Calculated properties

Q: What does transition-state theory on r2SCAN+rVV10 give for the reaction Ge-H* + Hf(NMe2)4 → Ge-Hf(NMe2)3* + HNMe2 (Hf(NMe2)4 = tetrakis(dimethylamido)hafnium) on Si0.5Ge0.5(100)-(2×1), with one H on each dimer atom (1.22 nm² cell, gas at 10 Pa) (remark: this method missed its lab check on sticking probabilities; one random arrangement of the alloy)?
A: The lg(r_net / s⁻¹) per site, competing pathways excluded, T = 150 °C is 1.3, the lg(r_net / s⁻¹) per site, competing pathways excluded, T = 250 °C is 0.6, the lg(r_net / s⁻¹) per site, competing pathways excluded, T = 350 °C is 0.1 and the lg(r_net / s⁻¹) per site, competing pathways excluded, T = 450 °C is -0.2.

Task: estimate the transition-state theory on HSE06-D3(BJ)//r2SCAN+rVV10 result for the reaction N-H* + HfCp(NMe2)3 → N-Hf(C5H5)(NMe2)2* + HNMe2 (HfCp(NMe2)3 = (cyclopentadienyl)tris(dimethylamido)hafnium) at a full inhibitor layer of butanoic acid (bound by nPrCOOH + NH2* → C4H7O2* + NH3; 4.3 per nm²) on amorphous Si3N4 with 4.3 NH2 and 4.3 NH per 100 Å² of surface (1.16 nm² cell, gas at 10 Pa) (remark: not checked against measurements; from a constrained structure, not a true saddle; its edge-sharing tetrahedra may be unusually reactive; one patch of a glass that a learned potential made; the final products' energy is unknown; the slab has a lower form; with estimated vibrations).
Answer: lg(r_net / s⁻¹) per site, competing pathways excluded, T = 150 °C -63.4, lg(r_net / s⁻¹) per site, competing pathways excluded, T = 250 °C -52.1 and lg(r_net / s⁻¹) per site, competing pathways excluded, T = 350 °C -44.4

Q: What does transition-state theory on ωB97M-V//r2SCAN+rVV10 give for the reaction Si-H* + aniline → Si-NHPh* + H2 on Si(100)-(2×1), with one OH and one H on each dimer, and every OH on the same side of the row (1.18 nm² cell, gas at 10 Pa) (remark: r2SCAN+rVV10 missed its lab check on sticking probabilities; with estimated vibrations)?
A: The lg(r_net / s⁻¹) per site, competing pathways excluded, T = 150 °C is -13.7, the lg(r_net / s⁻¹) per site, competing pathways excluded, T = 250 °C is -11.3, the lg(r_net / s⁻¹) per site, competing pathways excluded, T = 350 °C is -9.6 and the lg(r_net / s⁻¹) per site, competing pathways excluded, T = 450 °C is -8.3.

Task: estimate the transition-state theory on rev-vdW-DF2//r2SCAN+rVV10 result for the reaction [C5H7O2]* + MoOF4 → F* + [C5H7O2]MoOF3* at a full inhibitor layer of acetylacetone (enol) (bound by Hacac + OH* → C5H7O2* + H2O; 3.6 per nm²), less one molecule per cell, on a-Al2O3 slab with 7.2 surface OH per nm² (1.11 nm² cell, gas at 10 Pa) (remark: not checked against measurements; one patch of a glass that a learned potential made; the product can fall back, so it assumes a further step that takes 1 s; the slab has a lower form; with estimated vibrations).
Answer: lg(r_net / s⁻¹) per site, competing pathways excluded, T = 250 °C -16.5, lg(r_net / s⁻¹) per site, competing pathways excluded, T = 400 °C -16.0 and lg(r_net / s⁻¹) per site, competing pathways excluded, T = 550 °C -15.6

Q: What does transition-state theory on optB88-vdW//r2SCAN+rVV10 give for the reaction Hf(OtBu)4 → C16H35HfO4* + H* (by C-H scission; Hf(OtBu)4 = tetrakis(tert-butoxo)hafnium) at a full inhibitor layer of acetic acid (bound by AcOH → C2H3O2* + ½ H2; 6.7 per nm²), less one molecule per cell, on clean (111) surface of copper (1.48 nm² cell, gas at 10 Pa) (remark: not checked against measurements; assumes that the H is carried off; the inhibitors move aside, over an unknown barrier; with estimated vibrations)?
A: The lg(r_net / s⁻¹) per site, competing pathways excluded, T = 150 °C is -16.3, the lg(r_net / s⁻¹) per site, competing pathways excluded, T = 250 °C is -14.2 and the lg(r_net / s⁻¹) per site, competing pathways excluded, T = 350 °C is -12.8.

Task: estimate the transition-state theory on rev-vdW-DF2//r2SCAN+rVV10 result for the reaction MoOCl3* + H2 → MoHOCl2* + HCl on amorphous SiO2 surface of 4.1 OH/nm² carrying the O-MoOCl3* product of the MoOCl4 step O-H* + MoOCl4 → O-MoOCl3* + HCl (1.45 nm² cell, gas at 10 Pa) (remark: not checked against measurements; one patch of a glass that a learned potential made; the slab has a lower form).
Answer: lg(r_net / s⁻¹) per site, competing pathways excluded, T = 150 °C -13.0, lg(r_net / s⁻¹) per site, competing pathways excluded, T = 250 °C -10.0, lg(r_net / s⁻¹) per site, competing pathways excluded, T = 350 °C -8.0 and lg(r_net / s⁻¹) per site, competing pathways excluded, T = 450 °C -6.5

Q: What does transition-state theory on optB88-vdW//r2SCAN+rVV10 give for the reaction AcOH → OAc* + H* (by O-H scission; AcOH = acetic acid) on amorphous TiO2 with 4.1 OH per nm² (1.46 nm² cell, gas at 10 Pa) (remark: r2SCAN+rVV10 missed its lab check on sticking probabilities; one patch of a glass that a learned potential made; the product can fall back, so it assumes a further step that takes 1 s; with estimated vibrations)?
A: The lg(r_net / s⁻¹) per site, competing pathways excluded, T = 150 °C is -1.8, the lg(r_net / s⁻¹) per site, competing pathways excluded, T = 250 °C is -3.7, the lg(r_net / s⁻¹) per site, competing pathways excluded, T = 350 °C is -5.5 and the lg(r_net / s⁻¹) per site, competing pathways excluded, T = 450 °C is -6.7.

Q: What does transition-state theory on rev-vdW-DF2//r2SCAN+rVV10 give for the reaction Hf(NMe2)4 → C8H23HfN4* + H* (by C-H scission; Hf(NMe2)4 = tetrakis(dimethylamido)hafnium) at a full inhibitor layer of 3-hexyne (bound by hexyne → C6H9* + ½ H2; 3.0 per nm²) on clean (111) surface of platinum (1.67 nm² cell, gas at 10 Pa) (remark: not checked against measurements; a product has no bond to the surface, and might desorb; assumes that the H is carried off; with estimated vibrations)?
A: The lg(r_net / s⁻¹) per site, competing pathways excluded, T = 150 °C is -15.2, the lg(r_net / s⁻¹) per site, competing pathways excluded, T = 250 °C is -13.5 and the lg(r_net / s⁻¹) per site, competing pathways excluded, T = 350 °C is -12.3.